Calculated properties

Within B2GP-PLYP-D3(BJ)//ωB97X-D3(BJ), the gas-phase dissociation TiF3(NH2) → TiF2(NH2) + F (remark: not checked against measurements) is found to have a bond strength (BDE, 0 K) of 5.79 eV.
the gas-phase dissociation Mo(EtCp)2H → Mo(EtCp)2 + H was studied in PBE0-D3(BJ)//ωB97X-D3(BJ) (remark: not checked against measurements), where its bond strength (BDE, 0 K) equals 2.58 eV.
the gas-phase dissociation SiMe2(OMe) → SiMe(OMe) + CH3 was studied in B2GP-PLYP-D3(BJ)//ωB97X-D3(BJ) (remark: not checked against measurements), where its bond strength (BDE, 0 K) equals 2.17 eV.
the gas-phase dissociation GeH3(OSiMe3) → GeH3 + OSiMe3 was studied in r2SCAN-D4//ωB97X-D3(BJ) (remark: not checked against measurements), where its bond strength (BDE, 0 K) equals 4.17 eV.
Within PBE0-D3(BJ)//ωB97X-D3(BJ), the gas-phase dissociation C2H5I → C2H5 + I (parent molecule: iodoethane) (remark: not checked against measurements) is found to have a bond strength (BDE, 0 K) of 2.32 eV.
the removal of one bromine atom from an isolated SnBrI3 molecule to leave SnI3 was studied in B2GP-PLYP-D3(BJ)//ωB97X-D3(BJ) (remark: not checked against measurements), where its bond strength (BDE, 0 K) equals 2.84 eV.
Within r2SCAN-D4//ωB97X-D3(BJ), the gas-phase dissociation POF2 → POF + F (remark: not checked against measurements) is found to have a bond strength (BDE, 0 K) of 3.53 eV.
Within r2SCAN-D4//ωB97X-D3(BJ), the gas-phase dissociation SiMe3F → SiMe3 + F (remark: not checked against measurements) is found to have a bond strength (BDE, 0 K) of 6.72 eV.
Within r2SCAN-D4//ωB97X-D3(BJ), the gas-phase dissociation Hf(NMe2)3(OEt) → Hf(NMe2)2(OEt) + NMe2 (remark: not checked against measurements) is found to have a bond strength (BDE, 0 K) of 3.82 eV.
the gas-phase dissociation AsMe2(NHMe) → AsMe2 + NHMe was studied in r2SCAN-D4//ωB97X-D3(BJ) (remark: not checked against measurements), where its bond strength (BDE, 0 K) equals 2.42 eV.
Within ωB97M-V//ωB97X-D3(BJ), the gas-phase dissociation AlMe(OtBu) → AlMe + OtBu (remark: not checked against measurements) is found to have a bond strength (BDE, 0 K) of 3.28 eV.
the gas-phase dissociation WO2(OMe)2 → WO2(OMe) + OCH3 was studied in B2GP-PLYP-D3(BJ)//ωB97X-D3(BJ) (remark: not checked against measurements), where its bond strength (BDE, 0 K) equals 4.74 eV.